DFT results

compound & symmetry & system & method & remark & highest zone-center phonon [cm⁻¹] \\
\hline
Ge₄Sn₂STe₅ & P3m1 & - & DFT-r2SCAN & without LO-TO splitting & 218 \\
In3GaGe4O14 & R-3m & - & MACE-MPA-0 (machine-learned potential) & without LO-TO splitting & 759 \\
cooperite (PtS) & - & (001) plane strained biaxially by -0.75% & WC & without LO-TO splitting & 473 \\
Nb₄CuTe₈ & F4̄3m & - & DFT-PBEsol & without LO-TO splitting & 238 \\
BaCa₂ZnSnSiO₈ & P3 & - & rigid-ion Morse (force field) & without LO-TO splitting & 885 \\
C₅H₅NO₃ & Pnma & - & rVV10 & without LO-TO splitting & 3132 \\
Ag₆Cu & C2/m & - & PET-MAD-S 1.6 (machine-learned potential) & without LO-TO splitting & 159 \\
monoclinic CdSiO₃ & - & uniaxially strained by +1% along [010] & DFT-PBEsol & without LO-TO splitting & 1088 \\